Calculated properties

Crystal	Symmetry	Functional	Energy difference ΔE with respect to the wurtzite phase [meV/atom]
zinc-blende Si0.5Ge0.5	F-43m	LDA	-11.93
hexagonal gallium nitride	P-6m2	GFN1-xTB (tight binding)	589.0
cubic zinc oxide	F-43m	PBE	7.01
zinc-blende indium nitride	-	TPSS	12.14